DFT results

r²SCAN+rVV10 run on silanol-terminated SiO2 (α-cristobalite, (101) face) with 4.9 single ≡Si–OH sites per nm², Si atom (in C6H18N3Si; bonded to 3 N, and to O of the surface) of the adsorbed product of the step O-H* + SiH(NMe2)3 → O-Si(NMe2)3* + H2, adsorbed at a surface density of 0.61 × 10¹⁴ per cm² (remark: the product may have lower forms) finished: length of the shortest silicon–nitrogen bond = 1.70 angstrom, longest Si-N bond distance = 1.76 angstrom, d(Si–O_surf) = 1.64 angstrom, height h above the top non-H atom of the adsorbate-free slab = 1.6 angstrom
HSE06 on r²SCAN geometries run on low-density non-crystalline InGaZnO4 (mass density 4.75 g/cm³), H atom (of a hydroxyl; nearest O at 0.989 and 1.72 Å; its O has Zn at 1.90 Å (which has 4 O), In at 2.15 Å (5 O)) at interstitial H (charge -1; as a hydroxyl; nearest metals Zn at 2.6 Å, In at 2.8 Å, In at 2.8 Å, Zn at 2.9 Å and Zn at 3.1 Å) (remark: such values missed their lab check, which had only other elements; a learned potential made the glass; it may ionize in a larger cell; metals trap two of the electrons, and in HSE06 such forms are almost never as stable as charge +1) finished: C_Q(²H) = 0.216 MHz, electric field gradient asymmetry parameter = 0.08
binary-encounter-Bethe (BEB) theory on Hartree-Fock orbitals with an ωB97M-V threshold run on gaseous InMe2(NHMe), name: dimethyl(methylamido)indium (remark: not checked against measurements) finished: maximum total ionisation cross section by electron impact = 15.7 Å², electron ionization (EI) cross-section peak energy = 75 eV
HSE run on zinc-blende SiGe, Mn_i, alloy with ordered site occupancies, in the most stable geometry found along its diffusion pathway (remark: not checked against measurements) finished: algebraically smallest eigenvalue of P_ij, the elastic dipole tensor, in the +1 charge state with E_F at the valence-band edge (positive if the crystal expands) = 4.1 eV, middle of the three eigenvalues of the elastic dipole P, charge state q = +1, Fermi level pinned at the VBM, P > 0 for expansion = 5.6 eV, largest principal value of the elastic dipole tensor in charge state +1 with the Fermi level at the VBM (positive for lattice expansion) = 5.6 eV
r²SCAN on r²SCAN+rVV10 geometries run on clean RuAl(110) slab, C atom (bonded to H, 2 C and Ru, and to Ru of the surface; one of 2 alike) of intact adsorbed (benzene)(1,3-cyclohexadiene)ruthenium, adsorbed at a surface density of 1.00 × 10¹⁴ per cm² (remark: partly dissociated, with a bond stretched by over 18%; at best metastable, as a reacted form is lower) finished: ground-state QTAIM charge of C = -0.25 e, q_Bader(C) with the core hole (hole charge included) = -1.17 e, number of electrons gained by the adsorbate on core-hole formation from Bader analysis, which overestimates the charge transfer = 0.83
HSE06 on r²SCAN geometries run on Ga2O3 in the amorphous phase, O atom (neighbours Ga at 1.86 Å (which has 3 O), Ga at 1.88 Å (4 O), Ga at 1.90 Å (5 O); 2.98 Å from the defect) at an O vacancy (charge +1; the missing O was bonded to 4 Ga; nearest metals Ga at 1.8 Å, Ga at 2.2 Å, Ga at 2.2 Å, Ga at 2.3 Å and Ga at 3.4 Å) (remark: not checked against measurements; a learned potential made the glass; this form is never the stable one in HSE06) finished: isotropic ¹⁷O hyperfine constant a_iso = -38.8 MHz, smallest-magnitude ¹⁷O A-tensor principal component = -27.6 MHz, ¹⁷O hyperfine tensor eigenvalue of second-largest magnitude = -27.9 MHz, ¹⁷O hyperfine tensor eigenvalue of greatest magnitude = -60.9 MHz
optB88-vdW//rev-vdW-DF2 run on the reaction CH3CH(CH3)O* + N2H4* → CH3CH(CH3)OH* + NH2NH* on N/Ti-terminated TiN(100) (remark: not checked against measurements) finished: reaction energy relative to isolated adsorbed species, without coadsorbate interactions = 0.62 eV
rev-vdW-DF2 run on reaction Rh(CH2CHCHCH2)(Cp)* → Rh(Cp)* + CH2CHCHCH2* on Rh(111) (remark: this method missed its lab check; DFT didn't follow the whole path) finished: activation energy from the adsorbed reactant = 0.64 eV, transition-state energy relative to the gas-phase reactant = -2.20 eV
rev-vdW-DF2//r²SCAN+rVV10 run on a-Al2O3 (7.2 OH/nm²), reaction O-H* + MoCl5 → O-MoCl4* + HCl at a full inhibitor layer of acetylacetone (enol) (bound by Hacac + OH* → C5H7O2* + H2O; 3.6 per nm²), less one molecule per cell,, 1.11 nm² of surface per supercell (remark: not checked against measurements; a product has no bond to the surface, and might desorb; a surface atom is drawn up, over an unknown barrier; one patch of a glass that a learned potential made; the slab has a lower form) finished: E(adsorbed products) − E(separated reactants) = -1.78 eV, E(separated products) − E(separated reactants) = -1.43 eV
HSE run on CuAu-ordered AlGaAs2 (P-4m2, no. 115), Na_i, alloy with ordered site occupancies (remark: a lower state may be missing; a further charge may be stable; this method missed its lab check) finished: upper limit of the stable charge-state range = 1 e, q_min (lowest stable charge state) = 0.00 e
r²SCAN run on diamond cubic Si, W_i, μ_tot(q = +1) = 1 μB, μ_tot(q = 0) = 0 μB (remark: the carrier changes its orbital on the way; such barriers missed their lab check, and real ones can be far lower) finished: E_b (Marcus), electron capture, q = +1 = 1.18 eV, Marcus barrier for hole capture in charge state 0 = 0.01 eV
rev-vdW-DF2 run on Ru(CO)3 on Ru(0001) (remark: this method missed its lab check) finished: formation energy w.r.t. Ru(s) + CH4(g) + H2O(g) + H2(g) = 3.63 eV
B3LYP-D4/C-PCM with no outer waters run on aqueous [WO(O2)2(OH)(H2O)]⁻, distorted pentagonal bipyramidal, singlet, ligand bound by 4 O; ligand, in any protonation state: peroxide finished: shortest W–O(ligand) bond length = 1.963 angstrom, longest bond length from W to the ligand's O = 1.976 Å, W–O(oxo) bond distance = 1.723 angstrom, r(W-OH) = 1.965 angstrom, tungsten–water bond length = 2.478 angstrom
scalar-relativistic r²SCAN run on an isolated pair of neutral Te and Ir atoms, lowest electronic state found, head-on collision, by centre-of-mass energy (remark: not checked against measurements; lacks spin-orbit coupling, which matters here) finished: minimum approach distance at an energy of 1 eV = 1.898 angstrom, minimum approach distance at an energy of 3 eV = 1.838 angstrom, minimum approach distance at an energy of 10 eV = 1.702 angstrom, minimum approach distance at an energy of 30 eV = 1.515 angstrom, minimum approach distance at an energy of 100 eV = 1.262 angstrom
HSE06 on r²SCAN geometries run on amorphous In-Ga-Zn oxide (In:Ga:Zn = 3:1:1), O atom (bonded to 2 In and 1 Zn; 3.66 Å from the defect) at an O vacancy holding one H (charge +1; as H on metal; the missing O was bonded to 1 In and 3 Zn; nearest metals Zn at 2.0 Å, Zn at 2.1 Å, Zn at 2.4 Å, In at 2.5 Å and In at 3.0 Å) (remark: such values missed their lab check; a learned potential made the glass) finished: electric quadrupole coupling constant C_Q of the O-17 nucleus = 4.94 MHz
ωB97M-V//r²SCAN+rVV10 run on amorphous Si3N4 with 4.3 NH2 and 4.3 NH per nm², reaction N-H* + SiMe3(NMe2) → N-SiMe3* + HNMe2 (first ligand exchange), slab model with a 1.16 nm² lateral cell (remark: not checked against measurements; one patch of a glass that a learned potential made) finished: adsorption energy prior to reaction, negative for binding = -0.74 eV, energy of reaction from isolated reactants to isolated products, at the best site identified = -0.63 eV